Computed values

Formula & Symmetry & System & Method & Calculated electronic band gap [eV] \\
\hline
ScZr₄Cu (110) & P4/mmm, no. 123 & 6.7 Å thick film & HSE06 hybrid DFT & 0.00 \\
WPt₂ & - & thin film exposing the (010) face, ~8 Å thick, outermost Pt replaced by Pd & HSE06 hybrid DFT & 0.00 \\